Simulation summary

Within r2SCAN meta-GGA, Sc5Zn2Sn (I4/mcm) is found to have an avg. Bader vol. (Sc) of 14.0 Å³, an avg. Bader vol. (Zn) of 28.6 Å³ and an avg. Bader vol. (Sn) of 40.5 Å³.